1. monoclinic HfZrTi2O8 (space group Cm), ε_biax = -2.4% in the (001) plane: SevenNet-l3i5 (machine-learned potential) energy relative to the unstrained cell 8.461 meV/atom, mean in-plane stress, positive in tension -3.859 GPa
2. orthorhombic Mg2ZnAs2 (space group Ibam), uniaxially strained by +1.5% along [001]: TM energy relative to the unstrained cell 0.708 meV/atom, uniaxial stress, positive in tension 0.840 GPa
3. Nb2S3Te, two-dimensional crystal, uniaxial Δa/a0 = -1.6%, with a the shortest lattice vector: PET-OMat-S (machine-learned potential) energy relative to the unstrained cell 1.329 meV/atom, uniaxial stress, positive in tension -0.782 N/m
4. Mo2VReTe8 (space group Imm2), -1% biaxial strain in the (010) plane: r2SCAN+rVV10 energy relative to the unstrained cell 2.535 meV/atom, mean in-plane stress, positive in tension -1.564 GPa
5. orthorhombic Pt2Al (space group Pmma), ε_biax = +1.5% in the (001) plane: PET-OMAD-S (machine-learned potential) energy relative to the unstrained cell 7.172 meV/atom, mean in-plane stress, positive in tension 5.196 GPa
6. rhombohedral HgGa4As4S (space group R3m), (10-10) biaxial strain, ε∥ = +2.4%, ε⊥ = 0: r2SCAN energy relative to the unstrained cell 13.34 meV/atom, mean in-plane stress, positive in tension 3.723 GPa
7. hexagonal CeAuGe (space group P63mc), ε_biax = -0.8% in the (11-20) plane: PET-OMat-S (machine-learned potential) energy relative to the unstrained cell 1.191 meV/atom, mean in-plane stress, positive in tension -1.062 GPa
8. NbP2 (space group C2/m), -2% biaxial strain in the (010) plane: HSE06 energy relative to the unstrained cell 19.07 meV/atom, mean in-plane stress, positive in tension -9.031 GPa
9. Pb3SnS4 (space group Pmm2), +2.4% uniaxial strain along [010]: rev-vdW-DF2 energy relative to the unstrained cell 2.556 meV/atom, uniaxial stress, positive in tension 1.287 GPa
10. tetragonal TiNi2Ga (space group P4/mmm), ε_biax = -0.8% in the (001) plane: PET-OMat-S (machine-learned potential) energy relative to the unstrained cell 0.700 meV/atom, mean in-plane stress, positive in tension -1.073 GPa
11. Ag2PdO2 (space group Immm), +2% biaxial strain in the (010) plane: r2SCAN energy relative to the unstrained cell 4.194 meV/atom, mean in-plane stress, positive in tension 2.557 GPa
12. tetragonal V2CoIrSi2 (space group P-4m2), uniaxially strained by +1% along [110]: r2SCAN energy relative to the unstrained cell 0.908 meV/atom, uniaxial stress, positive in tension 2.076 GPa